DFT results

| formula | space group | theory | remark | ΔE_mix vs. Fm-3m LaYAl2 and Fm-3m LaYGa2 [meV per atom] |
|---|---|---|---|---|
| LaYAlGa | I-4m2, No. 119 | revTPSS | doubtful: it includes the strain energy of another functional's geometry | 10.66 |